Calculations on Ni8Zn (I4/mmm) with LDA yield a net moment of 0.4 μB/atom.
With rVV10, we obtain for Fe$_5$B$_2$ (Cmmm) a net moment of 1.5 μB/atom.
Calculations on HfCrAl$_6$ (P4/mmm) with GGA-PBEsol yield a net moment of 0.2 μB/atom.
With r²SCAN, we obtain for iron(II) pyrophosphate (Fe$_2$P$_2$O$_7$) (C2/m) a net moment of 0.7 μB/atom.
Calculations on Rb$_2$BaIrO$_4$ (I-4m2) (on the lattice of K2BaIrO4) with GGA-PBEsol yield a net moment of 0.0 μB/atom.
Calculations on NiCo$_4$Ge$_2$ (R-3m) (-1.5% biaxial strain in the (0001) plane) with r²SCAN yield a net moment of 0.4 μB/atom.
Calculations on LiVBr$_4$ (P2/m) (spins up-up-down) with LDA yield a net moment of 0.1 μB/atom.
With r²SCAN, we obtain for Pt4NiAl2Co3 (Amm2) a net moment of 0.6 μB/atom.
With LAK, we obtain for CrRuFeGa (F-43m) a net moment of 0.9 μB/atom.
Calculations on UFe4Si4 (I4/m) ((001)-plane biaxial strain: +2.4%) with MS0 (remark: not the ground state) yield a net moment of 0.4 μB/atom.
With TASK, we obtain for stannite CuMn$_2$InSe$_4$ a net moment of 0.0 μB/atom.
With LDA, we obtain for Co4Al3Ge (Pmmm) a net moment of 0.0 μB/atom.
Calculations on Sc$_4$NiIn$_3$ (P4/mmm) (spins ferromagnetic) with GGA-PBEsol yield a net moment of 0.0 μB/atom.
With GAM, we obtain for La$_2$NiGaO$_6$ (C2/m) (spins ferromagnetic) a net moment of 0.1 μB/atom.
With r²SCAN, we obtain for Nb$_2$MnSe$_4$ (C2/m) (spins alternating (001) planes) a net moment of 0.0 μB/atom.
With rVV10, we obtain for C$_5$H$_{10}$N$_2$NiO$_8$ (P-1) (at 2 GPa) a net moment of 0.1 μB/atom.
Calculations on MnFePtNi$_5$ (P4/mmm) with r²SCAN yield a net moment of 1.3 μB/atom.
With r²SCAN, we obtain for Fe$_2$NiSn (P4/mmm) a net moment of 1.4 μB/atom.
Calculations on MnPt$_2$Ni$_4$ (C2/m) with HSE yield a net moment of 1.2 μB/atom.
With PBEsol+U, we obtain for cubic potassium manganese chloride (-1% biaxial strain in the (111) plane) a net moment of 0.0 μB/atom.
With r²SCAN, we obtain for RuNiF$_6$ (R-3) (on the lattice of FeNiF6) a net moment of 0.5 μB/atom.
Calculations on FePd$_2$Mn$_5$ (I4/mmm) (at 1.5 GPa) with GGA-PBEsol (remark: doubtful) yield a net moment of 0.7 μB/atom.
Calculations on a 2D form of UNI with HSE yield a net moment of 0.7 μB/atom.
With GGA-PBEsol, we obtain for Ba2FePbO6 (Fm-3m) (at 12 GPa) (remark: not the ground state) a net moment of 0.4 μB/atom.